First-principles data

Formula; Space group; Case; Method; Remark; Result
Tl₅Cu; P4/mmm; on the lattice of CuIn5; BEEF-vdW; doubtful; density of states N(E) averaged over approximately E_F ± 0.2 eV 0.482 states/eV per atom
Nb3FeCu; Fmmm; -2.25% biaxial strain in the (001) plane; DFT (r2SCAN); -; "density of states N(E) averaged over approximately E_F ± 0.2 eV 1.082 states/eV per atom; E_strain 8.820 meV per atom; mean in-plane normal stress in the tension-positive convention -3.669 GPa"
InFe₂Hf; P4/mmm; -; DFT (r2SCAN); -; "density of states N(E) averaged over approximately E_F ± 0.2 eV 0.860 states/eV per atom; mean Fermi velocity ⟨v_F⟩ 2.814 10⁵ m/s; spin polarisation near the Fermi level -33.88 %; largest atomic spin magnetic moment 2.645 Bohr magnetons"
AlGaFe; P4₂/mmc; -; DFT (r2SCAN); not the ground state; "density of states N(E) averaged over approximately E_F ± 0.2 eV 0.315 states/eV per atom; spin polarisation near the Fermi level 14.42 %; shear modulus (VRH average) 70.32 GPa; Young's modulus E in the Hill approximation 175.5 GPa; single-crystal elastic constant C11 257.2 GPa; single-crystal elastic constant C12 4.75 GPa"
molybdenum monocarbide (MoC); F4̄3m; -; hybrid DFT (HSE06); -; "density of states N(E) averaged over approximately E_F ± 0.2 eV 0.427 states/eV per atom; mean Fermi velocity ⟨v_F⟩ 5.182 10⁵ m/s; E − E(WC-type) 713.3 meV per atom"
ZrTi₂Se₂Te₄; P3m1; -1.6% biaxial strain in the (0001) plane; MS-B86bl; -; density of states N(E) averaged over approximately E_F ± 0.2 eV 0.533 states/eV per atom
ZnCs₂Cl₃F₂; Amm2; +1% uniaxial strain along [010], other dimensions held; DFT-PBEsol; -; "density of states N(E) averaged over approximately E_F ± 0.2 eV 0.922 states/eV per atom; E_strain 0.057 meV per atom; σ (uniaxial, tension positive) 0.169 GPa"
Pd₈W; I4/mmm; -; DFT-PBEsol; -; "density of states N(E) averaged over approximately E_F ± 0.2 eV 0.772 states/eV per atom; shear modulus (VRH average) 81.92 GPa; Young's modulus E in the Hill approximation 219.0 GPa; single-crystal elastic constant C11 350.3 GPa; single-crystal elastic constant C12 128.7 GPa; single-crystal elastic constant C13 189.2 GPa"